We ran DFT (LDA) on BNbO4 (F-43m) ((001) plane strained biaxially by +2%) and found that its mean electronic relative permittivity is 2.871, its long-wavelength refractive index (mean over directions) is 1.694 and its birefringence (extraordinary less ordinary index) is -0.036.